DFT results

SrC₂ (space group P4₂/mmc) was studied in HSE06 with spin-orbit coupling where it matters, over all directions, where its mean electron effective mass equals 0.47 electron masses.
CsPrTe₂ (space group R-3m) was studied in r²SCAN+rVV10, where its mean electron effective mass equals 0.48 electron masses.
Li₂InBS₄ (space group Pc) was studied in r2SCAN, where its mean electron effective mass equals 0.70 electron masses.
Be6Ga8AlSi6B3N24 (space group P1) was studied in r2SCAN, where its mean electron effective mass equals 0.45 electron masses.
Within r²SCAN, without spin-orbit coupling, over all directions, LiGaS₂ (space group I-42d) is found to have a mean electron effective mass of 0.41 electron masses.
BeSiN₂ (space group Pbam) was studied in HSE06 with spin-orbit coupling where it matters, over all directions, where its mean electron effective mass equals 0.50 electron masses.
Al₄Mo₂O₉ (space group P-3c1) (carriers: electrons) was studied in HSE06 with spin-orbit coupling where it matters, over all directions (remark: without spin-orbit coupling), where its mean electron effective mass equals 4.55 electron masses.
Li₆MgTe₄ (space group Fd-3m) was studied in r²SCAN+rVV10, where its mean electron effective mass equals 0.37 electron masses.
Na2SrTeI2 (space group I4/mmm) was studied in r²SCAN+rVV10, where its mean electron effective mass equals 0.41 electron masses.
LiGaAlSbO6 (space group Pna21) was studied in r²SCAN+rVV10, where its mean electron effective mass equals 0.36 electron masses.
Ag3InF6 (space group R-3) was studied in r²SCAN+rVV10, where its mean electron effective mass equals 0.52 electron masses.
Within r2SCAN, GaB2N3 (space group Cmc21) is found to have a mean electron effective mass of 1.42 electron masses.